Calculated properties

| crystal | space group | method | heat of formation [eV atom⁻¹] |
|---|---|---|---|
| Ca5Rh14B10 | Fmmm | r2SCAN meta-GGA | -0.70 |